DFT results

When BaZnAlSi2 (space group I-4m2) is calculated with DFT (PBEsol), the formation energy from the elements is -0.31 eV atom⁻¹.
When Ti3Cu (space group Pm-3n) is calculated with BEEF-vdW, the formation energy from the elements is -0.03 eV atom⁻¹.
We ran PET-MAD-S 1.6 (machine-learned potential) on HfTiCu (space group I4mm) and found that its formation energy from the elements is -0.12 eV atom⁻¹.
We ran PET-OMat-S (machine-learned potential) on Zn4SSeTe2 (space group R3m) and found that its formation energy from the elements is -0.57 eV atom⁻¹.